First-principles data

RhBa₂SbN in P4/mmm, #123 was studied in r2SCAN+rVV10, where its 450 nm reflectance equals 35 %, its 550 nm reflectance equals 44 %, its 633 nm reflectance equals 46 % and its 650 nm reflectance equals 46 %. NiPt3Ge2 in Ibam was studied in DFT (r2SCAN), where its 450 nm reflectance equals 47 %, its 550 nm reflectance equals 52 %, its 633 nm reflectance equals 54 % and its 650 nm reflectance equals 55 %. Within DFT (r2SCAN), Au₂Pd₂Mg in C2/m, #12 is found to have a 450 nm reflectance of 52 %, a 550 nm reflectance of 57 %, a 633 nm reflectance of 59 % and a 650 nm reflectance of 59 %. Within r2SCAN+rVV10, Bi₂La₄PN₂ in C2/m, #12 is found to have a 450 nm reflectance of 33 %, a 550 nm reflectance of 31 %, a 633 nm reflectance of 28 % and a 650 nm reflectance of 27 %. AlCu₅ in Amm2, #38 was studied in DFT (r2SCAN), where its 450 nm reflectance equals 62 %, its 550 nm reflectance equals 69 %, its 633 nm reflectance equals 77 % and its 650 nm reflectance equals 79 %. PdSrLiP₂ in I4̄m2, #119 was studied in DFT (r2SCAN), where its 450 nm reflectance equals 32 %, its 550 nm reflectance equals 33 %, its 633 nm reflectance equals 30 % and its 650 nm reflectance equals 29 %. Ru₅Ta₂Ge in Pbam, #55 was studied in DFT (r2SCAN), where its 450 nm reflectance equals 57 %, its 550 nm reflectance equals 52 %, its 633 nm reflectance equals 50 % and its 650 nm reflectance equals 50 %. Within DFT (r2SCAN), Al₅Ba₃ in P6₃/mmc, #194 is found to have a 450 nm reflectance of 53 %, a 550 nm reflectance of 51 %, a 633 nm reflectance of 51 % and a 650 nm reflectance of 51 %.